DFT results

* monoclinic Ba3SrMg4F16 [Cm]: r²SCAN shifted to the HSE06 gap refractive index at long wavelengths 1.47, electronic permittivity 2.16, refractive index at 589 nm 1.47, birefringence at long wavelengths 0.015, birefringence at 589 nm 0.016, Abbe number 100